Simulation summary

1. YMo6Se8 in R-3, No. 148, r2SCAN-relaxed structure: r2SCAN with spin–orbit coupling + Boltzmann transport with a constant relaxation time (remark: the same calculation in r2SCAN missed its lab check on Hall coefficients for a constant mean free path; the mean Hall coefficient's sign depends on the scattering that is assumed; so anisotropic that a polycrystal's value can lie far from the mean) ordinary weak-field Hall coefficient at 295 K (negative if electron-like) (field along a) 13.3 ×10⁻¹⁰ m³/C, ordinary weak-field Hall coefficient at 295 K (negative if electron-like) (field along c) -14.0 ×10⁻¹⁰ m³/C, ordinary weak-field Hall coefficient at 295 K (negative if electron-like) (averaged over directions) 4.17 ×10⁻¹⁰ m³/C
2. the reaction WO2Cl2* + H* → WO2Cl* + HCl* on Si-terminated tetragonal WSi2(112): optB88-vdW//rev-vdW-DF2 (remark: the same calculation in rev-vdW-DF2 missed its lab check) activation barrier from the separately adsorbed reactants 1.90 eV
3. Si2N2O in Cmc21, interstitial H next to interstitial H, charge +1, spin 1/2, about C1 symmetry, nucleus: N with 3 Si at 1.72 to 1.73 Å, 2.46 Å from the atom with the most spin: r2SCAN on HSE06 geometries (remark: this charge is never the stable one; in a test radical the isotropic part was over 25% off the all-electron value) isotropic ¹⁴N hyperfine coupling a 9.50 MHz, axial ¹⁴N hyperfine coupling b (A∥ = a + 2b) 3.28 MHz
4. gaseous Co(hfac)2, hfac: hexafluoroacetylacetonato: PBE0-D3(BJ) energy of the doublet relative to the quartet 51.2 kJ/mol
5. pristine Ru(0001), reaction Si(nBu)(OH)3 → C4H11O3Si* + H* (by O-H scission; Si(nBu)(OH)3 = butyltrihydroxysilane), in-plane cell area 1.01 nm², pressure of the gas 10 Pa: transition-state theory on r2SCAN+rVV10 (remark: this method missed its lab check on sticking probabilities; with estimated vibrations) Arrhenius activation energy of the reaction from the adsorbed state (250 °C) 0.26 eV, log10 of the prefactor of the reaction from the adsorbed state in s⁻¹ (250 °C) 12.8, log10 of the rate constant of the reaction from the adsorbed state in s⁻¹ (250 °C) 10.3, log10 of the reverse rate constant in s⁻¹ (250 °C) 2.8, log10 of the reaction probability per collision (250 °C) 0.0
6. amorphous Si3N4, surface groups: 4.3 NH2/nm² + 4.3 NH/nm², HfCl4 adsorbed on a full inhibitor layer of acetylacetone (enol) (bound by Hacac + NH2* → C5H7O2* + NH3; 3.4 per nm²), less one molecule per cell,, in-plane cell area 1.16 nm², pressure of the gas 10 Pa: transition-state theory on optB88-vdW//r2SCAN+rVV10 (remark: not checked against measurements; one patch of a glass that a learned potential made; the slab has a lower form; with estimated vibrations) log10 of the equilibrium fractional coverage by the intact molecule, ignoring reactions (250 °C) -0.2
7. LuPtGe in Pnma, r2SCAN structure, axes b < a < c: LAK ballistic conductance per area (across the (001) plane) 0.320 ×10¹⁵ S/m², ballistic conductance per area (across the (100) plane) 0.387 ×10¹⁵ S/m², ballistic conductance per area (across the (010) plane) 0.559 ×10¹⁵ S/m², ballistic conductance per area (across the (110) plane) 0.508 ×10¹⁵ S/m², ballistic conductance per area (across the (101) plane) 0.363 ×10¹⁵ S/m², ballistic conductance per area (across the (011) plane) 0.514 ×10¹⁵ S/m²
8. clean (-111)-oriented slab of monoclinic HfO2, reaction Hf* + 4 Hhfac(g) → Hf vacancy holding 4 H + Hf(hfac)4(g) at a top Hf atom (originally bonded to 6 O), cell area 1.31 nm²: RPBE//r2SCAN+rVV10 (remark: r2SCAN+rVV10 missed its lab check on which materials etch) overall reaction energy per atom removed -1.43 eV
9. F on O's site in amorphous InGaZnO4, at an O site originally bonded to Ga at 1.86 Å, In at 2.17 Å, Zn at 2.18 Å, Zn at 2.19 Å: r2SCAN (remark: a learned potential made the glass; not checked against measurements; one site in one model) reaction energy of filling the O vacancy (negative if favourable) (from ½F2, charge 0 when empty and +1 when filled, Fermi level at the conduction band minimum) -4.70 eV, reaction energy of filling the O vacancy (negative if favourable) (from ½F2, charge +2 when empty and +1 when filled, Fermi level at the conduction band minimum) -4.27 eV
10. BAs in F-43m, in shear on (111) along [-1-12], other stresses relaxed: r2SCAN (remark: not checked against measurements) engineering shear strain at the peak stress 25.8 %
11. Si(100)-(2×1), with one F on each dimer atom, etch step (*Si)SiF3 + HF(g) → *SiH + SiF4(g) (HF breaking the last Si-Si back bond; once the site has reacted with 2 F2), 1.18 nm² cell: transition-state theory on rev-vdW-DF2//r2SCAN+rVV10 (remark: r2SCAN+rVV10 missed its lab check on barriers) log10 of the rate of crossing the barrier in s⁻¹ (from the gas at 1 Torr, per free site, 25 °C) -18.6, log10 of the rate of crossing the barrier in s⁻¹ (from the gas at 1 Torr, per free site, 250 °C) -9.6, log10 of the rate of crossing the barrier in s⁻¹ (from the gas at 1 Torr, per free site, 600 °C) -4.7, log10 of the rate constant of crossing the barrier in s⁻¹ (from the adsorbed state, 25 °C) -11.5
12. bare W(110), one impact of a neutral 25 eV H atom, incident along the normal, aimed at a point 0.1 Å from the highest W atom, on a line that passes 0.10 Å from W at the top and 1.48 Å from W 2.1 Å below the top, slab at 0 K: r2SCAN molecular dynamics (remark: not checked against measurements; one trajectory, not a mean; leaves out the loss to the electrons, which may be larger) number of the slab's bonds left broken 0.00